First-principles data

According to binary-encounter-Bethe (BEB) theory on G0W0 levels//ωB97X-D3(BJ), gaseous RuMeCl2 (name: dichloro(methyl)ruthenium) (remark: not checked against measurements) has a total electron-impact ionization cross section at 10 eV of 0.0227 Å², a total electron-impact ionization cross section at 12 eV of 0.505 Å², a total electron-impact ionization cross section at 15 eV of 2.68 Å², a total electron-impact ionization cross section at 20 eV of 6.53 Å², a total electron-impact ionization cross section at 30 eV of 11.5 Å² and a total electron-impact ionization cross section at 50 eV of 15.2 Å².
At the binary-encounter-Bethe (BEB) theory on G0W0 levels//ωB97X-D3(BJ) level, gaseous RhMeF (name: fluoro(methyl)rhodium) (remark: not checked against measurements) shows a total electron-impact ionization cross section at 10 eV of 0.131 Å², a total electron-impact ionization cross section at 12 eV of 0.739 Å², a total electron-impact ionization cross section at 15 eV of 2.01 Å², a total electron-impact ionization cross section at 20 eV of 4.46 Å², a total electron-impact ionization cross section at 30 eV of 7.70 Å² and a total electron-impact ionization cross section at 50 eV of 10.4 Å².
At the binary-encounter-Bethe (BEB) theory on G0W0 levels//ωB97X-D3(BJ) level, gaseous As(OMe)3 (name: trimethoxyarsine) (remark: not checked against measurements) shows a total electron-impact ionization cross section at 10 eV of 0.0133 Å², a total electron-impact ionization cross section at 12 eV of 0.498 Å², a total electron-impact ionization cross section at 15 eV of 2.01 Å², a total electron-impact ionization cross section at 20 eV of 5.68 Å², a total electron-impact ionization cross section at 30 eV of 11.4 Å² and a total electron-impact ionization cross section at 50 eV of 16.5 Å².
At the binary-encounter-Bethe (BEB) theory on G0W0 levels//ωB97X-D3(BJ) level, gaseous SeCl(OSiMe3) (name: chloro(trimethylsiloxo)selenium) (remark: not checked against measurements) shows a total electron-impact ionization cross section at 10 eV of 0.259 Å², a total electron-impact ionization cross section at 12 eV of 0.898 Å², a total electron-impact ionization cross section at 15 eV of 3.18 Å², a total electron-impact ionization cross section at 20 eV of 8.41 Å², a total electron-impact ionization cross section at 30 eV of 15.5 Å² and a total electron-impact ionization cross section at 50 eV of 21.0 Å².
At the binary-encounter-Bethe (BEB) theory on G0W0 levels//ωB97X-D3(BJ) level, gaseous PdH2 (name: palladium dihydride) (remark: not checked against measurements; a species has a lower, rearranged form) shows a total electron-impact ionization cross section at 10 eV of 0.0698 Å², a total electron-impact ionization cross section at 12 eV of 0.520 Å², a total electron-impact ionization cross section at 15 eV of 1.64 Å², a total electron-impact ionization cross section at 20 eV of 3.31 Å², a total electron-impact ionization cross section at 30 eV of 5.34 Å² and a total electron-impact ionization cross section at 50 eV of 6.87 Å².
According to binary-encounter-Bethe (BEB) theory on G0W0 levels//ωB97X-D3(BJ), gaseous InHF (name: fluorohydridoindium) (remark: not checked against measurements) has a total electron-impact ionization cross section at 10 eV of 0.124 Å², a total electron-impact ionization cross section at 12 eV of 0.335 Å², a total electron-impact ionization cross section at 15 eV of 0.919 Å², a total electron-impact ionization cross section at 20 eV of 2.07 Å², a total electron-impact ionization cross section at 30 eV of 3.65 Å² and a total electron-impact ionization cross section at 50 eV of 5.31 Å².
According to binary-encounter-Bethe (BEB) theory on Hartree-Fock orbitals with an ωB97M-V threshold, gaseous Mn(OH)(hfac) (name: (hexafluoroacetylacetonato)(hydroxo)manganese) (remark: not checked against measurements) has a total electron-impact ionization cross section at 10 eV of 0.00784 Å², a total electron-impact ionization cross section at 12 eV of 0.199 Å², a total electron-impact ionization cross section at 15 eV of 0.911 Å², a total electron-impact ionization cross section at 20 eV of 2.85 Å², a total electron-impact ionization cross section at 30 eV of 8.30 Å² and a total electron-impact ionization cross section at 50 eV of 14.9 Å².
At the binary-encounter-Bethe (BEB) theory on G0W0 levels//ωB97X-D3(BJ) level, gaseous PHEt (name: ethylhydridophosphorus) (remark: not checked against measurements) shows a total electron-impact ionization cross section at 10 eV of 0.141 Å², a total electron-impact ionization cross section at 12 eV of 0.663 Å², a total electron-impact ionization cross section at 15 eV of 1.92 Å², a total electron-impact ionization cross section at 20 eV of 4.36 Å², a total electron-impact ionization cross section at 30 eV of 7.73 Å² and a total electron-impact ionization cross section at 50 eV of 10.1 Å².
According to binary-encounter-Bethe (BEB) theory on G0W0 levels//ωB97X-D3(BJ), gaseous CHI (name: iodomethylene) (remark: not checked against measurements; a ground state's spin is unsure) has a total electron-impact ionization cross section at 10 eV of 0.150 Å², a total electron-impact ionization cross section at 12 eV of 0.717 Å², a total electron-impact ionization cross section at 15 eV of 2.09 Å², a total electron-impact ionization cross section at 20 eV of 4.01 Å², a total electron-impact ionization cross section at 30 eV of 6.36 Å² and a total electron-impact ionization cross section at 50 eV of 7.81 Å².
According to binary-encounter-Bethe (BEB) theory on G0W0 levels//ωB97X-D3(BJ), gaseous Sn(O)Me2 (name: dimethyloxotin) (remark: not checked against measurements) has a total electron-impact ionization cross section at 10 eV of 0.218 Å², a total electron-impact ionization cross section at 12 eV of 0.921 Å², a total electron-impact ionization cross section at 15 eV of 2.17 Å², a total electron-impact ionization cross section at 20 eV of 5.09 Å², a total electron-impact ionization cross section at 30 eV of 8.98 Å² and a total electron-impact ionization cross section at 50 eV of 12.0 Å².
At the binary-encounter-Bethe (BEB) theory on G0W0 levels//ωB97X-D3(BJ) level, gaseous InMe(hfac) (name: (hexafluoroacetylacetonato)(methyl)indium) (remark: not checked against measurements) shows a total electron-impact ionization cross section at 10 eV of 0.242 Å², a total electron-impact ionization cross section at 12 eV of 0.845 Å², a total electron-impact ionization cross section at 15 eV of 2.14 Å², a total electron-impact ionization cross section at 20 eV of 5.99 Å², a total electron-impact ionization cross section at 30 eV of 13.5 Å² and a total electron-impact ionization cross section at 50 eV of 21.5 Å².
At the binary-encounter-Bethe (BEB) theory on G0W0 levels//ωB97X-D3(BJ) level, gaseous NiH(acac) (name: (acetylacetonato)hydridonickel) (remark: not checked against measurements) shows a total electron-impact ionization cross section at 10 eV of 0.151 Å², a total electron-impact ionization cross section at 12 eV of 0.802 Å², a total electron-impact ionization cross section at 15 eV of 2.24 Å², a total electron-impact ionization cross section at 20 eV of 5.80 Å², a total electron-impact ionization cross section at 30 eV of 11.4 Å² and a total electron-impact ionization cross section at 50 eV of 16.7 Å².